- baddeleyite (ZrO$_{2}$), substitutional Cu impurity at the Zr site (Cu$_\text{Zr}$), total spin moment of 0 μB in the -1 charge state and 1 μB in the -2 charge state: DFT-r2SCAN (remark: the spin is unsure; the host also self-traps holes; such barriers missed their lab check, and real ones can be far lower) classical hole trapping barrier from configuration-coordinate potential energy curves, defect charge -2 before capture 0.04 eV, Marcus barrier for hole capture in charge state -2 0.03 eV
- MgO (Fm$\bar{3}$m, cubic), substitutional Ag impurity at the Mg site (Ag$_\text{Mg}$), total spin moment of 1 μB in the 0 charge state and 0 μB in the -1 charge state: DFT-r2SCAN (remark: such barriers missed their lab check, and real ones can be far lower) ΔE$_{b}$ for electron capture, q = 0 (classical, from potential energy curves along the configuration coordinate) 1.04 eV, ΔE$_{b}$ for e⁻ capture (Marcus), initial charge state 0 1.29 eV, Marcus barrier for hole capture in charge state -1 0.18 eV
- anatase TiO$_{2}$ (I4$_{1}$/amd, tetragonal), substitutional N impurity at the O site (N$_\text{O}$), overall spin moment 1 μB when the defect charge is +6, 0 μB when it is +5, metastable arrangement when it is +6: DFT-HSE06 (remark: it has rearranged away from the named sites; one charge is never the lowest (negative U); an unsure charge correction; the carrier changes its orbital on the way; from an extrapolated curve; such barriers missed their lab check, and real ones can be far lower) ΔE$_{b}$ for electron capture, q = +6 (classical, from potential energy curves along the configuration coordinate) 0.59 eV, ΔE$_{b}$ for e⁻ capture (Marcus), initial charge state +6 0.88 eV
- monoclinic HfO$_{2}$ (P2$_{1}$/c, monoclinic), substitutional N impurity at the O site paired with a vacant O site (N$_\text{O}$–Vac$_\text{O}$), on O bonded to 4 Hf at 2.20 Å on average and O bonded to 4 Hf at 2.20 Å on average, magnetization 1 μB per cell at charge 0 and 0 μB per cell at charge -1, not the lowest-energy form at charge 0: DFT-r2SCAN (remark: the host also self-traps holes; such barriers missed their lab check, and real ones can be far lower) classical hole trapping barrier from configuration-coordinate potential energy curves, defect charge -1 before capture 1.61 eV, Marcus barrier for hole capture in charge state -1 1.53 eV
- diamond (C), substitutional N paired with the H interstitial (N$_\text{C}$–H$_\text{i}$), total spin moment of 1 μB in the +1 charge state and 0 μB in the 0 charge state: DFT-HSE06 (remark: such barriers missed their lab check, and real ones can be far lower) classical hole trapping barrier from configuration-coordinate potential energy curves, defect charge 0 before capture 0.21 eV, Marcus barrier for hole capture in charge state 0 0.02 eV
- rhombohedral perovskite LaAlO$_{3}$, vacant Al site (Vac$_\text{Al}$), total spin moment of 0 μB in the -1 charge state and 1 μB in the -2 charge state: HISS (remark: one charge is never the lowest (negative U); one vibration describes it poorly; from an extrapolated curve; such barriers missed their lab check, and real ones can be far lower) ΔE$_{b}$ for electron capture, q = -1 (classical, from potential energy curves along the configuration coordinate) 0.11 eV, ΔE$_{b}$ for e⁻ capture (Marcus), initial charge state -1 0.00 eV, Marcus barrier for hole capture in charge state -2 0.34 eV
- wurtzite AlN (P63mc), Se on N's site, net spin 0 μB at charge +1 and 1 μB at charge 0: DD-r²SCAN (remark: from an extrapolated curve; such barriers missed their lab check, and real ones can be far lower) ΔE$_{b}$ for electron capture, q = +1 (classical, from potential energy curves along the configuration coordinate) 0.03 eV, ΔE$_{b}$ for e⁻ capture (Marcus), initial charge state +1 0.03 eV
- 4H-SiC, substitutional Al impurity at the C site (Al$_\text{C}$), at a hexagonal (h) C lattice site, total spin moment 2 μB in the +1 charge state and 1 μB in the 0 charge state: HISS (remark: the same atoms are lower as another defect; the spin is unsure; the carrier changes its orbital on the way; from an extrapolated curve; such barriers missed their lab check, and real ones can be far lower) ΔE$_{b}$ for electron capture, q = +1 (classical, from potential energy curves along the configuration coordinate) 1.42 eV, classical hole trapping barrier from configuration-coordinate potential energy curves, defect charge 0 before capture 0.90 eV
- HfZrO$_{4}$ (Pc, monoclinic), substitutional Sb impurity at the Hf site (Sb$_\text{Hf}$), total spin moment of 1 μB in the 0 charge state and 0 μB in the -1 charge state: DD-r²SCAN (remark: one charge is never the lowest (negative U); the host also self-traps holes; such barriers missed their lab check, and real ones can be far lower) classical hole trapping barrier from configuration-coordinate potential energy curves, defect charge -1 before capture 1.28 eV, Marcus barrier for hole capture in charge state -1 0.91 eV
- monoclinic Ga$_{2}$O$_{3}$, substitutional Zr impurity at the Ga site paired with a vacant O site (Zr$_\text{Ga}$–Vac$_\text{O}$), CN(Ga site) = 6 O at 2.00 Å on average, CN(O site) = 3 Ga at 1.87 Å on average, total moment 0 μ_B in the +1 charge state and 1 μ_B in the 0 charge state: HISS (remark: the pair isn't bound at some charges; such barriers missed their lab check, and real ones can be far lower) ΔE$_{b}$ for electron capture, q = +1 (classical, from potential energy curves along the configuration coordinate) 0.12 eV
- zincite (ZnO), substitutional In impurity at the Zn site paired with a vacant O site (In$_\text{Zn}$–Vac$_\text{O}$), total spin moment of 1 μB in the +2 charge state and 0 μB in the +1 charge state: DFT-r2SCAN (remark: one charge is never the lowest (negative U); the pair isn't bound at some charges; one charge would lose its carrier to a band; such barriers missed their lab check, and real ones can be far lower) ΔE$_{b}$ for electron capture, q = +2 (classical, from potential energy curves along the configuration coordinate) 0.21 eV, classical hole trapping barrier from configuration-coordinate potential energy curves, defect charge +1 before capture 0.34 eV
- beta-Si$_{3}$N$_{4}$ (P6$_{3}$/m, hexagonal), Si antisite on the N site paired with the H interstitial (Si$_\text{N}$–H$_\text{i}$), on N bonded to 3 Si at 1.74 Å on average, magnetization 1 μB per cell at charge -1 and 0 μB per cell at charge -2, not the lowest-energy form at charge -2: DFT-r2SCAN (remark: one charge is never the lowest (negative U); the pair isn't bound at some charges; from an extrapolated curve; such barriers missed their lab check, and real ones can be far lower) classical hole trapping barrier from configuration-coordinate potential energy curves, defect charge -2 before capture 2.42 eV
- α-Al$_{2}$O$_{3}$, substitutional Hg impurity at the Al site (Hg$_\text{Al}$), total spin moment of 1 μB in the 0 charge state and 0 μB in the -1 charge state: DFT-r2SCAN (remark: the carrier changes its orbital on the way; from an extrapolated curve; such barriers missed their lab check, and real ones can be far lower) classical hole trapping barrier from configuration-coordinate potential energy curves, defect charge -1 before capture 0.05 eV
- InGaZnO$_{4}$ (P2/m, monoclinic), substitutional Al impurity at the Ga site paired with a substitutional Li impurity at the Zn site (Al$_\text{Ga}$–Li$_\text{Zn}$), cation-ordered structure, total magnetic moment 2 μB for q = +1 and 1 μB for q = 0: DFT-HSE06 (remark: the pair isn't bound at some charges; the carrier changes its orbital on the way; such barriers missed their lab check, and real ones can be far lower) classical hole trapping barrier from configuration-coordinate potential energy curves, defect charge 0 before capture 0.11 eV
- zinc-blende BAs, substitutional Cr impurity at the B site (Cr$_\text{B}$), total spin moment of 2 μB in the +1 charge state and 3 μB in the 0 charge state: DFT-HSE06 (remark: may be a broken-symmetry spin state; from an extrapolated curve; such barriers missed their lab check, and real ones can be far lower) classical hole trapping barrier from configuration-coordinate potential energy curves, defect charge 0 before capture 0.02 eV
- rutile GeO$_{2}$, substitutional N impurity at the O site (N$_\text{O}$), overall spin moment 1 μB when the defect charge is +4, 0 μB when it is +3, metastable arrangement when it is +3: DFT-r2SCAN (remark: it has rearranged away from the named sites; the same atoms are lower as another defect; one charge is never the lowest (negative U); one charge would lose its carrier to a band; such barriers missed their lab check, and real ones can be far lower) classical hole trapping barrier from configuration-coordinate potential energy curves, defect charge +3 before capture 0.57 eV